Q: What does HSE06 + spin-orbit coupling give for p-type conduction in tetragonal MgZnSi$_2$As$_4$ [No. 82]?
A: The highest power factor over relaxation time (with a coefficient of at least 100 microvolt per K, 300 K) is 8.1 ×10¹⁰ W/(m K² s) and the highest power factor over relaxation time (with a coefficient of at least 100 microvolt per K, 600 K) is 33 ×10¹⁰ W/(m K² s).

Task: estimate the r2SCAN+U and HSE06 result for orthorhombic Rb$_2$NaTiF$_6$ [No. 71].
Answer: highest polar longitudinal frequency 583 cm-1

Q: What does DFT-r2SCAN give for tetragonal YZn$_{12}$ [No. 139]?
A: The mean on site force constant (Y) is 110 N/m and the mean on site force constant (Zn) is 83 N/m.

Q: What does r2SCAN+U give for triclinic GaTiF$_6$ [No. 2]?
A: The isochoric specific heat at 298 K is 0.708 J/(g K).

Q: What does DFT-r2SCAN give for HfNiGe [F-43m] (at 600 K)?
A: The frequency below which heat is carried (50%) is 62 cm-1 and the frequency below which heat is carried (90%) is 117 cm-1.

Q: What does r2SCAN+U and HSE06 give for triclinic V$_4$O$_7$F$_5$ [No. 1]?
A: The largest longitudinal e is 2.14 C/m², the largest longitudinal d is 26.0 pC/N, the largest shear d is 42.1 pC/N, the largest longitudinal g is 190 mV m/N, the largest thickness coupling k2 is 36.1 % and the largest shear thickness coupling k2 is 32.6 %.

Task: estimate the HSE06 + spin-orbit coupling result for p-type conduction in tetragonal Mg$_2$HgZnS$_4$ [No. 121].
Answer: Seebeck coefficient at 600 K (doping 1e+18 per cm³) 722 μV/K, Seebeck coefficient at 600 K (doping 1e+19 per cm³) 524 μV/K, Seebeck coefficient at 600 K (doping 1e+20 per cm³) 329 μV/K and Seebeck coefficient at 600 K (doping 1e+21 per cm³) 154 μV/K

Task: estimate the r2SCAN+rVV10 result for brannerite-type MgV2O6 [C2/m] (at 300 K).
Answer: lattice thermal conductivity 7.9 W/(m K), isotopically pure lattice thermal conductivity 7.9 W/(m K), lattice thermal conductivity in 100 nm grains 6.4 W/(m K), lattice thermal diffusivity 3.3 mm²/s, isochoric heat capacity 2.39 MJ/(m³ K) and heat capacity weighted anharmonic linewidth percent of frequency 1.9

Task: estimate the DFT-r2SCAN result for rhombohedral CuZrNS [No. 166].
Answer: hole Frohlich coupling 0.977, hole polaron binding 51 meV, hole polaron mass 1.3 m_e and mean longitudinal polar phonon 51 meV

Q: What does r2SCAN + spin-orbit coupling give for electrons in cubic perovskite CsYbF3 [Pm-3m] (remark: The undoped crystal's own electrons and holes change the coefficient by 10 μV/K or more up to 10²⁰ per cm³ at 300 K, up to 10²⁰ at 600 K and up to 10²¹ at 900 K, and the second set's often at heavier doping and lower temperature too. Those values hang on the gap, and on giving electrons and holes the same relaxation time. r2SCAN can close a real gap. HSE06 gives these bands a gap of 1.18 eV)?
A: The Seebeck coefficient at 600 K (doping 1e+18 per cm³) is -35 μV/K, the Seebeck coefficient at 600 K (doping 1e+19 per cm³) is -35 μV/K, the Seebeck coefficient at 600 K (doping 1e+20 per cm³) is -35 μV/K and the Seebeck coefficient at 600 K (doping 1e+21 per cm³) is -28 μV/K.

Q: What does r2SCAN+rVV10 give for AsSeI [P21/c] (at 600 K)?
A: The cubic forces at classical thermal displacements percent of harmonic is 25, the four phonon percent of heat carrying phonons scattering is 17 and the tunnelling percent of conductivity is 17.

Q: What does r2SCAN + spin-orbit coupling give for p-type conduction in orthorhombic BeSnAsP [No. 24] (remark: The undoped crystal's own electrons and holes change the coefficient by 10 μV/K or more up to 10¹⁸ per cm³ at 900 K, and the second set's often at heavier doping and lower temperature too. Those values hang on the gap, and on giving electrons and holes the same relaxation time. r2SCAN usually makes a gap too narrow. HSE06 gives these bands a gap of 1.33 eV)?
A: The Seebeck coefficient at 300 K (doping 1e+18 per cm³) is 357 μV/K, the Seebeck coefficient at 300 K (doping 1e+19 per cm³) is 193 μV/K, the Seebeck coefficient at 300 K (doping 1e+20 per cm³) is 99 μV/K and the Seebeck coefficient at 300 K (doping 1e+21 per cm³) is 38 μV/K.

Task: estimate the DFT-HSE06 result for p-type conduction in zircon-type thulium vanadate.
Answer: Seebeck coefficient at 300 K (doping 1e+18 per cm³) 705 μV/K, Seebeck coefficient at 300 K (doping 1e+19 per cm³) 507 μV/K, Seebeck coefficient at 300 K (doping 1e+20 per cm³) 310 μV/K and Seebeck coefficient at 300 K (doping 1e+21 per cm³) 132 μV/K

Task: estimate the DFT-r2SCAN result for cubic LiScPdGe [No. 216] (at 600 K).
Answer: lattice thermal conductivity 3.3 W/(m K), isotopically pure lattice thermal conductivity 3.4 W/(m K), lattice thermal conductivity in 100 nm grains 2.7 W/(m K), lattice thermal diffusivity 1.3 mm²/s, isochoric heat capacity 2.64 MJ/(m³ K) and heat capacity weighted anharmonic linewidth percent of frequency 2.5

Task: estimate the DFT-r2SCAN result for orthorhombic Nd$_3$RuO$_7$ [No. 38] (remark: without LO-TO splitting).
Answer: highest zone-center phonon frequency 735 cm⁻¹

Q: What does HSE06 + spin-orbit coupling give for electron carriers in rhombohedral CaGa$_2$As$_2$O$_7$ [No. 155]?
A: The Seebeck coefficient at 300 K (doping 1e+18 per cm³) is -655 μV/K, the Seebeck coefficient at 300 K (doping 1e+19 per cm³) is -457 μV/K, the Seebeck coefficient at 300 K (doping 1e+20 per cm³) is -259 μV/K and the Seebeck coefficient at 300 K (doping 1e+21 per cm³) is -74 μV/K.

Task: estimate the DFT-r2SCAN result for tetragonal AgCuVO$_4$ [No. 82].
Answer: mean on site force constant (Ag) 57 N/m, mean on site force constant (Cu) 180 N/m, mean on site force constant (V) 682 N/m and mean on site force constant (O) 218 N/m

Q: What does HSE06 + spin-orbit coupling give for p-type conduction in tetragonal LaScO$_2$S [No. 99]?
A: The highest power factor over relaxation time (with a coefficient of at least 100 microvolt per K, 300 K) is 6.8 ×10¹⁰ W/(m K² s).

Task: estimate the r2SCAN+U result for orthorhombic CsCoCl$_3$·2H$_2$O [No. 54] (remark: without LO-TO splitting).
Answer: highest zone-center phonon frequency 3545 cm⁻¹

Task: estimate the r2SCAN+U and HSE06 result for monoclinic NiCr$_3$(PO$_4$)$_4$ [No. 6].
Answer: highest polar longitudinal frequency 1302 cm-1

Task: estimate the DFT-r2SCAN result for Mg2ZnS3 [Cc].
Answer: largest longitudinal e 0.30 C/m², largest longitudinal d 4.2 pC/N, largest shear d 7.6 pC/N, size of hydrostatic d 0.0 pC/N, largest longitudinal g 66.3 mV m/N and largest thickness coupling k2 1.3 %

Task: estimate the r2SCAN + spin-orbit coupling result for electron carriers in rhombohedral Sr$_3$Ta$_2$O$_8$ [No. 166].
Answer: Seebeck coefficient at 300 K (doping 1e+18 per cm³) -389 μV/K, Seebeck coefficient at 300 K (doping 1e+19 per cm³) -200 μV/K and Seebeck coefficient at 300 K (doping 1e+20 per cm³) -62 μV/K

Task: estimate the r2SCAN + spin-orbit coupling result for trigonal CaAg$_2$Te$_2$ [No. 164].
Answer: undoped carriers of each sign (900 K) 7.3e+15 per cm³

Task: estimate the DFT-r2SCAN result for hexagonal YNbN$_2$ [No. 194] (at 300 K).
Answer: lattice thermal conductivity within one 100 nm grain (a) 40 W/(m K), lattice thermal conductivity within one 100 nm grain (b) 40 W/(m K) and lattice thermal conductivity within one 100 nm grain (c) 20 W/(m K)

Task: estimate the r2SCAN+rVV10 result for orthorhombic ordered Sn$_{0.25}$Ge$_{0.75}$Te [No. 31].
Answer: nearest neighbours (Ge–Te) 2.78 Å and nearest neighbours (Sn–Te) 2.97 Å

Q: What does HSE06 + spin-orbit coupling give for holes in CaAl2As2O7 [R32] (remark: The holes are so heavy that they may hop rather than move in bands, which the calculation assumes)?
A: The Seebeck coefficient at 600 K (doping 1e+18 per cm³) is 837 μV/K, the Seebeck coefficient at 600 K (doping 1e+19 per cm³) is 639 μV/K, the Seebeck coefficient at 600 K (doping 1e+20 per cm³) is 441 μV/K and the Seebeck coefficient at 600 K (doping 1e+21 per cm³) is 245 μV/K.

Q: What does r2SCAN + spin-orbit coupling give for electron carriers in monoclinic Ca$_2$RhTaO$_6$ [No. 14]?
A: The highest power factor over relaxation time (300 K) is 30 ×10¹⁰ W/(m K² s), the highest power factor over relaxation time (600 K) is 61 ×10¹⁰ W/(m K² s) and the highest power factor over relaxation time (900 K) is 87 ×10¹⁰ W/(m K² s).

Task: estimate the r2SCAN+U and HSE06 result for tetragonal BiCrSnO$_6$ [No. 102].
Answer: largest longitudinal e 0.08 C/m², largest longitudinal d 0.4 pC/N, largest shear d 0.6 pC/N, size of hydrostatic d 0.2 pC/N, largest longitudinal g 4.0 mV m/N and largest thickness coupling k2 0.0 %

Task: estimate the DFT-r2SCAN result for Ba3CrN3 [P63/m].
Answer: nearest neighbours (Cr–N) 1.71 Å and nearest neighbours (Ba–N) 2.80 Å

Q: What does DFT-r2SCAN give for cubic HfFeIrGa [No. 216] (at 600 K)?
A: The frequency below which heat is carried in 100 nm grains (50%) is 86 cm-1 and the frequency below which heat is carried in 100 nm grains (90%) is 173 cm-1.

Q: What does r2SCAN + spin-orbit coupling give for electrons in Na2C6O4Br2·4H2O [P-1] (remark: The undoped crystal's own electrons and holes change the coefficient by 10 μV/K or more up to 10¹⁸ per cm³ at 900 K, and the second set's often at heavier doping and lower temperature too. Those values hang on the gap, and on giving electrons and holes the same relaxation time. r2SCAN usually makes a gap too narrow. HSE06 gives these bands a gap of 2.34 eV; The electrons are so heavy that they may hop rather than move in bands, which the calculation assumes)?
A: The Seebeck coefficient at 300 K (doping 1e+18 per cm³) is -701 μV/K, the Seebeck coefficient at 300 K (doping 1e+19 per cm³) is -502 μV/K, the Seebeck coefficient at 300 K (doping 1e+20 per cm³) is -303 μV/K and the Seebeck coefficient at 300 K (doping 1e+21 per cm³) is -97 μV/K.

Task: estimate the r2SCAN+rVV10 result for tetragonal TlSn$_2$Br$_5$ [No. 140].
Answer: highest phonon frequency 186 cm-1, highest longitudinal phonon frequency at gamma 184 cm-1, mean phonon frequency 79 cm-1, Debye temperature of the mean phonon frequency 151 K, widest phonon gap 0 cm-1 and zero point energy 14.7 meV/atom